Simulation summary

## amorphous Zr–Te–O (3.3 at.% Zr, 30 at.% Te and 66.7 at.% O)
r2SCAN+rVV10 results
remark: a learned potential made the glass
mass per unit volume: 5.533 g/cc
Young's modulus (Y): 47.9 GPa
average coordination number of the cations: 4.33
average bond length: 1.991 angstrom
energy of formation: -1.34 eV atom⁻¹